An O atom (bonded to 2 In, 1 Ga and 1 Zn at 1.90 to 2.12 Å) in amorphous InGaZnO4 of low density (5.24 g/cm³) (defect-free, quenched sample 1) was studied in HSE06 on r2SCAN geometries (remark: such values missed their lab check; a learned potential made the glass), where its quadrupole coupling C_Q of ¹⁷O equals -3.00 MHz.